Calculated properties

formula  case  method  remark  result
reaction MoCp(CO)(NO)* → Mo(CO)(NO)* + (Cp)* on Mo(110)  -  harmonic transition-state theory on optB88-vdW//rev-vdW-DF2  the same calculation in rev-vdW-DF2 missed its lab check on barriers; a much lower path may exist; an earlier saddle may be higher; no saddle, and the path may rise further  log₁₀ of the forward rate constant kf (s⁻¹) at 200 °C -7.9; log₁₀ of the forward rate constant kf (s⁻¹) at 300 °C -4.4; log₁₀ of the forward rate constant kf (s⁻¹) at 400 °C -1.9; log10 kb (s⁻¹ per site, unit coverages) at 300 °C -1.4
reaction cyclo[CH2CH2CHCHCH]* → CpH* + H* on Si/Ti-terminated C54-TiSi2(131) (axes a < b < c)  -  harmonic transition-state theory on r²SCAN+rVV10//rev-vdW-DF2  the same calculation in rev-vdW-DF2 missed its lab check on barriers  log₁₀ of the forward rate constant kf (s⁻¹) at 200 °C 9.0; log₁₀ of the forward rate constant kf (s⁻¹) at 300 °C 9.7; log₁₀ of the forward rate constant kf (s⁻¹) at 400 °C 10.2; log10 kb (s⁻¹ per site, unit coverages) at 300 °C 10.4
CHC(O)CHCO* + O* → CC(O)CHCO* + OH* step on the (10-11) surface of Ru  -  harmonic transition-state theory on optB88-vdW//rev-vdW-DF2  the same calculation in rev-vdW-DF2 missed its lab check on barriers  log10 of the forward rate constant in s⁻¹ at 200 °C, per site at unit coverages -2.5; log10 of the forward rate constant in s⁻¹ at 300 °C, per site at unit coverages 0.2; log10 of the forward rate constant in s⁻¹ at 400 °C, per site at unit coverages 2.2; log10 kb (s⁻¹ per site, unit coverages) at 300 °C 2.3
the reaction CH3C(CH2)(CH3)NH2* → CH3C(CH)(CH3)NH2* + H* on Ir(111)  -  harmonic transition-state theory on rev-vdW-DF2  this method missed its lab check on barriers  log₁₀ of the forward rate constant kf (s⁻¹) at 200 °C 10.0; log₁₀ of the forward rate constant kf (s⁻¹) at 300 °C 10.5; log₁₀ of the forward rate constant kf (s⁻¹) at 400 °C 10.9; log10 kb (s⁻¹ per site, unit coverages) at 300 °C 7.3
splitting of adsorbed SiBr2Cl2 into adsorbed SiBrCl2 and one bromine adatom on the silicon-terminated (10-11) plane of hexagonal MoSi2  -  harmonic transition-state theory on rev-vdW-DF2  this method missed its lab check on barriers; the surface itself rearranges  log₁₀ of the forward rate constant kf (s⁻¹) at 200 °C 6.5; log₁₀ of the forward rate constant kf (s⁻¹) at 300 °C 7.6; log₁₀ of the forward rate constant kf (s⁻¹) at 400 °C 8.3; log10 kb (s⁻¹ per site, unit coverages) at 300 °C -0.7; base-10 logarithm of the reactive sticking coefficient at 300 °C -5.4
the reaction Ti(Cp)* + H* → Ti* + CpH* on Al-terminated Al3Ti(110)  -  harmonic transition-state theory on optB88-vdW//rev-vdW-DF2  the same calculation in rev-vdW-DF2 missed its lab check on barriers; the saddle is only one stage's, and another may be higher; DFT didn't follow the whole path  log10 of the forward rate constant in s⁻¹ at 200 °C, per site at unit coverages -17.8; log10 of the forward rate constant in s⁻¹ at 300 °C, per site at unit coverages -12.5; log10 of the forward rate constant in s⁻¹ at 400 °C, per site at unit coverages -8.9; log10 kb (s⁻¹ per site, unit coverages) at 300 °C 6.7
the reaction NiI* → Ni* + I* on Si-terminated NiSi2(111)  -  harmonic transition-state theory on RPBE//rev-vdW-DF2  -  log₁₀ of the forward rate constant kf (s⁻¹) at 200 °C 6.9; log₁₀ of the forward rate constant kf (s⁻¹) at 300 °C 7.8; log₁₀ of the forward rate constant kf (s⁻¹) at 400 °C 8.5; log10 kb (s⁻¹ per site, unit coverages) at 300 °C 8.3
adsorbed NH3 + adsorbed I → adsorbed NH2 + adsorbed HI on Si-terminated TaSi2(10-12)  -  harmonic transition-state theory on r²SCAN+rVV10//rev-vdW-DF2  the same calculation in rev-vdW-DF2 missed its lab check on barriers; the surface itself rearranges  log10 of the forward rate constant in s⁻¹ at 200 °C, per site at unit coverages -1.6; log10 of the forward rate constant in s⁻¹ at 300 °C, per site at unit coverages 1.0; log10 of the forward rate constant in s⁻¹ at 400 °C, per site at unit coverages 2.8
reaction Mo((CH3)3CN)2(N(CH3)2)(NH3)* → Mo((CH3)3CN)2(N(CH3)2)* + NH3* on Mo/N-terminated β-Mo2N(001)  -  harmonic transition-state theory on optB88-vdW//rev-vdW-DF2  the same calculation in rev-vdW-DF2 missed its lab check on barriers; the program warned about an electronic state; the barrier may be too low, as DFT didn't follow the whole path  log₁₀ of the forward rate constant kf (s⁻¹) at 200 °C 10.7; log₁₀ of the forward rate constant kf (s⁻¹) at 300 °C 11.0; log₁₀ of the forward rate constant kf (s⁻¹) at 400 °C 11.2; log10 kb (s⁻¹ per site, unit coverages) at 300 °C 4.9
the reaction COH* → OH* + C* on Al-terminated RuAl(100)  -  harmonic transition-state theory on optB88-vdW//rev-vdW-DF2  the same calculation in rev-vdW-DF2 missed its lab check on barriers  log₁₀ of the forward rate constant kf (s⁻¹) at 200 °C 13.0; log₁₀ of the forward rate constant kf (s⁻¹) at 300 °C 13.1; log₁₀ of the forward rate constant kf (s⁻¹) at 400 °C 13.1; log10 kb (s⁻¹ per site, unit coverages) at 300 °C -0.6
the reaction cyclo[C(CH2CH3)CH2CH2CH2CH2]* → cyclo[C(CH2CH3)CH2CH2CH2CH]* + H* on Co(0001)  -  harmonic transition-state theory on optB88-vdW//rev-vdW-DF2  the same calculation in rev-vdW-DF2 missed its lab check on barriers  log₁₀ of the forward rate constant kf (s⁻¹) at 200 °C 10.4; log₁₀ of the forward rate constant kf (s⁻¹) at 300 °C 10.8; log₁₀ of the forward rate constant kf (s⁻¹) at 400 °C 11.1; log10 kb (s⁻¹ per site, unit coverages) at 300 °C 4.3
the reaction AlH2* → AlH* + H* on Al/Rh-terminated RhAl(110)  -  harmonic transition-state theory on r²SCAN+rVV10//rev-vdW-DF2  the same calculation in rev-vdW-DF2 missed its lab check on barriers  log₁₀ of the forward rate constant kf (s⁻¹) at 200 °C 13.0; log₁₀ of the forward rate constant kf (s⁻¹) at 300 °C 13.0; log₁₀ of the forward rate constant kf (s⁻¹) at 400 °C 13.1; log10 kb (s⁻¹ per site, unit coverages) at 300 °C 12.7
reaction Co(tmeda)Cl2* + H* → Co(tmeda)Cl* + HCl* on Al/Co-terminated CoAl(110)  tmeda: tetramethylethylenediamine  harmonic transition-state theory on rev-vdW-DF2  this method missed its lab check on barriers; only an estimate, as no saddle converged  log10 of the forward rate constant in s⁻¹ at 200 °C, per site at unit coverages -0.8; log10 of the forward rate constant in s⁻¹ at 300 °C, per site at unit coverages 1.7; log10 of the forward rate constant in s⁻¹ at 400 °C, per site at unit coverages 3.4; log10 kb (s⁻¹ per site, unit coverages) at 300 °C 9.9
the reaction CH2C(O)CHC(CH2)O* → CH2C(O)CHC(CH)O* + H* on Rh(211)  -  harmonic transition-state theory on optB88-vdW//rev-vdW-DF2  the same calculation in rev-vdW-DF2 missed its lab check on barriers  log₁₀ of the forward rate constant kf (s⁻¹) at 200 °C 6.9; log₁₀ of the forward rate constant kf (s⁻¹) at 300 °C 8.0; log₁₀ of the forward rate constant kf (s⁻¹) at 400 °C 8.8; log10 kb (s⁻¹ per site, unit coverages) at 300 °C 7.1
scission of surface-bound CH3NH into surface-bound CH3 and NH on Cu(111)  -  harmonic transition-state theory on rev-vdW-DF2  this method missed its lab check on barriers  log₁₀ of the forward rate constant kf (s⁻¹) at 200 °C -3.9; log₁₀ of the forward rate constant kf (s⁻¹) at 300 °C -1.0; log₁₀ of the forward rate constant kf (s⁻¹) at 400 °C 1.2; log10 kb (s⁻¹ per site, unit coverages) at 300 °C 2.3
the reaction SiH2I2* → SiHI2* + H* on Si-terminated NbSi2(10-12)  -  harmonic transition-state theory on RPBE//rev-vdW-DF2  an adsorbate has partly split; it probably has a faster way to split; no saddle, as the path falls straight to the products; further bonds break past the saddle  log₁₀ of the forward rate constant kf (s⁻¹) at 200 °C 11.5; log₁₀ of the forward rate constant kf (s⁻¹) at 300 °C 11.8; log₁₀ of the forward rate constant kf (s⁻¹) at 400 °C 12.0
elementary step SiCl3CH2CHCH2* → CH2CHCH2* + SiCl3* on Ni-terminated δ-phase Ni2Si(100) (b < a < c setting)  -  harmonic transition-state theory on optB88-vdW//rev-vdW-DF2  the same calculation in rev-vdW-DF2 missed its lab check on barriers  log₁₀ of the forward rate constant kf (s⁻¹) at 200 °C -1.6; log₁₀ of the forward rate constant kf (s⁻¹) at 300 °C 1.0; log₁₀ of the forward rate constant kf (s⁻¹) at 400 °C 2.9; log10 kb (s⁻¹ per site, unit coverages) at 300 °C -5.5; base-10 logarithm of the reactive sticking coefficient at 300 °C -2.9
breakdown of CH3C(CH)NC already adsorbed on Co/Si-terminated CoSi(100) into CH3CCH* and CN*  -  harmonic transition-state theory on optB88-vdW//rev-vdW-DF2  the same calculation in rev-vdW-DF2 missed its lab check on barriers  log₁₀ of the forward rate constant kf (s⁻¹) at 200 °C 1.8; log₁₀ of the forward rate constant kf (s⁻¹) at 300 °C 3.7; log₁₀ of the forward rate constant kf (s⁻¹) at 400 °C 5.1; log10 kb (s⁻¹ per site, unit coverages) at 300 °C 6.4
the reaction SiH3I* → SiH2I* + H* on Si-terminated TiSi(210) (axes b < c < a)  -  harmonic transition-state theory on optB88-vdW//rev-vdW-DF2  the same calculation in rev-vdW-DF2 missed its lab check on barriers; it probably has a faster way to split  log₁₀ of the forward rate constant kf (s⁻¹) at 200 °C 11.7; log₁₀ of the forward rate constant kf (s⁻¹) at 300 °C 12.0; log₁₀ of the forward rate constant kf (s⁻¹) at 400 °C 12.2; log10 kb (s⁻¹ per site, unit coverages) at 300 °C 11.7; base-10 logarithm of the reactive sticking coefficient at 300 °C 0.0
AlF3* -> AlF2* + F* on γ-TiAl(110) with Al termination  -  harmonic transition-state theory on optB88-vdW//rev-vdW-DF2  the same calculation in rev-vdW-DF2 missed its lab check on barriers  log₁₀ of the forward rate constant kf (s⁻¹) at 200 °C 5.6; log₁₀ of the forward rate constant kf (s⁻¹) at 300 °C 6.9; log₁₀ of the forward rate constant kf (s⁻¹) at 400 °C 7.9; log10 kb (s⁻¹ per site, unit coverages) at 300 °C 10.9; base-10 logarithm of the reactive sticking coefficient at 300 °C 0.0
SiF_ads + H_ads -> HF_ads + Si_ads on CoSi2(111) (Si-terminated)  -  harmonic transition-state theory on RPBE//rev-vdW-DF2  -  log10 of the forward rate constant in s⁻¹ at 200 °C, per site at unit coverages -10.3; log10 of the forward rate constant in s⁻¹ at 300 °C, per site at unit coverages -6.1; log10 of the forward rate constant in s⁻¹ at 400 °C, per site at unit coverages -3.2; log10 kb (s⁻¹ per site, unit coverages) at 300 °C 5.4
CH2CH* → CH2C* + H* on Ni(111)  -  harmonic transition-state theory on optB88-vdW//rev-vdW-DF2  the same calculation in rev-vdW-DF2 missed its lab check on barriers  log₁₀ of the forward rate constant kf (s⁻¹) at 200 °C 10.5; log₁₀ of the forward rate constant kf (s⁻¹) at 300 °C 11.0; log₁₀ of the forward rate constant kf (s⁻¹) at 400 °C 11.3; log10 kb (s⁻¹ per site, unit coverages) at 300 °C 7.5
SiCH3* + H* → CH4* + Si* step on the Si-terminated (110) facet of Mo3Si  -  harmonic transition-state theory on r²SCAN+rVV10//rev-vdW-DF2  the same calculation in rev-vdW-DF2 missed its lab check on barriers  log10 of the forward rate constant in s⁻¹ at 200 °C, per site at unit coverages -7.1; log10 of the forward rate constant in s⁻¹ at 300 °C, per site at unit coverages -3.5; log10 of the forward rate constant in s⁻¹ at 400 °C, per site at unit coverages -1.1; log10 kb (s⁻¹ per site, unit coverages) at 300 °C -5.8
reaction Pt(CH3)3(Cp)* → Pt(CH2)(CH3)2(Cp)* + H* on Si-terminated PtSi(011) (axes b < a < c)  -  harmonic transition-state theory on RPBE//rev-vdW-DF2  the reactant is unbound in this method, so this means little  log₁₀ of the forward rate constant kf (s⁻¹) at 200 °C -1.1; log₁₀ of the forward rate constant kf (s⁻¹) at 300 °C 1.2; log₁₀ of the forward rate constant kf (s⁻¹) at 400 °C 2.7
bond-breaking step that turns adsorbed Ti(NH3)F into adsorbed Ti(NH3) plus fluorine adatom on N/Ti-terminated TiN(100)  -  harmonic transition-state theory on optB88-vdW//rev-vdW-DF2  the same calculation in rev-vdW-DF2 missed its lab check on barriers  log₁₀ of the forward rate constant kf (s⁻¹) at 200 °C 1.1; log₁₀ of the forward rate constant kf (s⁻¹) at 300 °C 3.3; log₁₀ of the forward rate constant kf (s⁻¹) at 400 °C 4.9
the reaction CCCC* → CCC* + C* on Al-terminated θ-CuAl2(001)  -  harmonic transition-state theory on rev-vdW-DF2  this method missed its lab check on barriers; a much lower path may exist  log₁₀ of the forward rate constant kf (s⁻¹) at 200 °C -1.5; log₁₀ of the forward rate constant kf (s⁻¹) at 300 °C 1.0; log₁₀ of the forward rate constant kf (s⁻¹) at 400 °C 2.8
surface reaction WO(N(CH3)2)(ads) → W(N(CH3)2)(ads) + O(ads) on W(110)  -  harmonic transition-state theory on rev-vdW-DF2  this method missed its lab check on barriers  log₁₀ of the forward rate constant kf (s⁻¹) at 200 °C 0.7; log₁₀ of the forward rate constant kf (s⁻¹) at 300 °C 2.9; log₁₀ of the forward rate constant kf (s⁻¹) at 400 °C 4.4; log10 kb (s⁻¹ per site, unit coverages) at 300 °C 5.8
the reaction SiI3CH2CHCH2* → SiI2CH2CHCH2* + I* on Ni/Si-terminated NiSi(111)  -  harmonic transition-state theory on rev-vdW-DF2  this method missed its lab check on barriers  log₁₀ of the forward rate constant kf (s⁻¹) at 200 °C 9.1; log₁₀ of the forward rate constant kf (s⁻¹) at 300 °C 9.7; log₁₀ of the forward rate constant kf (s⁻¹) at 400 °C 10.2; log10 kb (s⁻¹ per site, unit coverages) at 300 °C -6.0; base-10 logarithm of the reactive sticking coefficient at 300 °C 0.0
cleavage of fluorine from surface-bound SiCl2F, with SiCl2 and F both staying adsorbed, on Mo5Si3(110) terminated by silicon  -  harmonic transition-state theory on r²SCAN+rVV10//rev-vdW-DF2  the same calculation in rev-vdW-DF2 missed its lab check on barriers  log₁₀ of the forward rate constant kf (s⁻¹) at 200 °C 6.7; log₁₀ of the forward rate constant kf (s⁻¹) at 300 °C 7.7; log₁₀ of the forward rate constant kf (s⁻¹) at 400 °C 8.5; log10 kb (s⁻¹ per site, unit coverages) at 300 °C 7.2
cyclo[C(CH2CH3)(SiI2)CHCHCHCH](ad) → C2H5C5H4(ad) + SiI2(ad) step on the Si termination of IrSi(011) (unit cell with b < a < c)  -  harmonic transition-state theory on RPBE//rev-vdW-DF2  a lower path, on which other bonds change too, may exist  log₁₀ of the forward rate constant kf (s⁻¹) at 200 °C 5.1; log₁₀ of the forward rate constant kf (s⁻¹) at 300 °C 6.6; log₁₀ of the forward rate constant kf (s⁻¹) at 400 °C 7.7; log10 kb (s⁻¹ per site, unit coverages) at 300 °C 1.5